Simulation summary

According to r2SCAN, an In atom (bonded to 5 O at 2.08 to 2.14 Å) in amorphous In-Zn oxide (In:Zn = 1:1) (defect-free, quenched sample 1) (remark: such values missed their lab check, which had only other elements; a learned potential made the glass) has a ¹¹⁵In NMR quadrupolar coupling parameter C_Q of 153 MHz and an EFG asymmetry parameter η of 0.83. At the HSE06 on r2SCAN geometries level, an In atom (bonded to 5 O at 2.08 to 2.27 Å) in amorphous In-Zn oxide (In:Zn = 2:1) (defect-free, quenched sample 2) (remark: such values missed their lab check, which had only other elements; a learned potential made the glass) shows a ¹¹⁵In NMR quadrupolar coupling parameter C_Q of 299 MHz. At the r2SCAN level, an In atom (bonded to 4 O; to 5 O without the defect; 3.79 Å from the defect) at an O vacancy (charge 0; the missing O was bonded to 1 In, 1 Ga and 2 Zn; nearest metals Ga at 1.6 Å, Zn at 1.9 Å, Zn at 2.5 Å, In at 2.5 Å and Ga at 3.5 Å) in amorphous InGaZnO4 (cooled at 3 K/ps) (remark: such values missed their lab check, which had only other elements; a learned potential made the glass) shows a ¹¹⁵In NMR quadrupolar coupling parameter C_Q of 183 MHz and an EFG asymmetry parameter η of 0.19. According to HSE06 on r2SCAN geometries, an In atom (bonded to 6 O; 3.79 Å from the defect) at an O vacancy (charge +2; the missing O was bonded to 3 In and 1 Ga; nearest metals In at 2.1 Å, In at 2.5 Å, In at 2.5 Å, Ga at 2.8 Å and Ga at 3.7 Å) in amorphous In-Ga-Zn-O (In:Ga:Zn = 3:2:1) (remark: such values missed their lab check, which had only other elements; a learned potential made the glass) has a ¹¹⁵In NMR quadrupolar coupling parameter C_Q of 248 MHz.